Task: estimate the MACE-MPA-0 (machine-learned potential) result for Cd$_2$SbAsS$_4$Br$_2$ (Cm) (remark: doubtful: the cell and its end members may not have kept one structure).
Answer: energy of mixing from CdAsS2Br and CdSbS2Br in the C2/m structure 1.459 meV/atom